Simulation summary

monoclinic CaMgO₄ (001) surface [P2₁/c, monoclinic], d_slab = 7.8 Å by DFT-PBEsol => ionization potential (IP) 4.6 eV
2H-MoTe₂ [P6₃/mmc, hexagonal], isolated sheet, 1 monolayer by rev-vdW-DF2 => ionization potential (IP) 5.1 eV [measured: MoTe2 (P63/mmc): ionisation energy 4.9 eV ((0001) face, photoemission)]
orthorhombic In₃Ga₂P₃As₂ (010) surface [Imm2, orthorhombic], d_slab = 4.0 Å by PBE0 => ionization potential (IP) 5.9 eV
orthorhombic HfZrO₄ (100) surface [Cmmm, orthorhombic], d_slab = 13.8 Å by rev-vdW-DF2 => ionization potential (IP) 7.6 eV
guanajuatite (Bi₂Se₃), (100) face, d_slab = 11.7 Å by HSE06@PBE => ionization potential (IP) 5.7 eV
α-SnS (010) surface [Pnma, orthorhombic], d_slab = 8.1 Å by DFT-PBE => ionization potential (IP) 5.1 eV [measured: SnS (Pnma): ionisation energy 4.71 eV (single crystal, 300 K, XPS)]
hexagonal LaCl₃ (0001) surface, d_slab = 10.8 Å by r2SCAN+D4 => ionization potential (IP) 7.2 eV
rhombohedral InF₃ (112̄0) surface [R3̄c, rhombohedral], d_slab = 13.5 Å by DFT (LDA) => ionization potential (IP) 9.7 eV
2H-SnS2 [P-3m1], sheet, 4 layers by PBE+D3(BJ) => ionization potential (IP) 6.6 eV [measured: SnS2 (P-3m1): ionisation energy 6.44 eV (single crystal, 300 K, slight surface contamination, possible band bending, XPS)]
monoclinic Pb₄Se₃Te (100) surface [C2/m, monoclinic], d_slab = 21.4 Å by HSEsol => ionization potential (IP) 5.4 eV
monoclinic Al₂GeSiO₇ (010) surface [Cm, monoclinic], d_slab = 11.8 Å by HSE06@PBE => ionization potential (IP) 8.5 eV
monoclinic In₃GaTe₄ [Pm, monoclinic], isolated sheet, 3-layer slab by DFT (LDA) (remark: doubtful) => ionization potential (IP) 5.0 eV
alpha-TeO₂ (001) surface [P4₁2₁2, tetragonal], d_slab = 7.4 Å by DFT-PBE => ionization potential (IP) 5.7 eV
NaYbS2 [R-3m], (11-20) surface, 7.7 Å film by DFT-r2SCAN (remark: 4f levels left out) => ionization potential (IP) 5.3 eV
w-BN (112̄0) surface [P6₃mc, hexagonal], d_slab = 3.8 Å by revPBE => ionization potential (IP) 6.1 eV
AlB2P3 [P3m1], (11-20) surface, 3.4 Å film by DFT-r2SCAN => ionization potential (IP) 5.9 eV
SiAs, isolated sheet by HSE06@PBE => ionization potential (IP) 5.8 eV
β-Si₃N₄ (0001) surface, d_slab = 5.8 Å by DFT-PBEsol => ionization potential (IP) 6.2 eV
orthorhombic ScIn₂N₃ (100) surface [Cmc2₁, orthorhombic], d_slab = 10.7 Å by DFT-r2SCAN => ionization potential (IP) 5.6 eV
rock-salt CaS (001) surface [Fm3̄m, cubic], d_slab = 14.1 Å by DFT-HSE06 => ionization potential (IP) 5.4 eV
hexagonal WAsBr [P6₃mc, hexagonal], isolated sheet, 1 monolayer by rev-vdW-DF2 (remark: doubtful) => ionization potential (IP) 6.1 eV
PbSb2O6-type SrSb₂O₆ (101̄1) surface [P3̄1m, trigonal], d_slab = 10.5 Å by DFT (LDA) => ionization potential (IP) 7.2 eV
rock-salt PbSe [Fm-3m], (001) surface, 12.4 Å film by DFT-r2SCAN => ionization potential (IP) 4.6 eV
hafnon (HfSiO₄), (110) face, d_slab = 11.7 Å by DFT-r2SCAN => ionization potential (IP) 8.3 eV